DFT results

AgIn (space group #156) was studied in optB88-vdW (remark: doubtful: it includes the strain energy of another functional's geometry), where its ΔEf equals 0.06 eV/atom.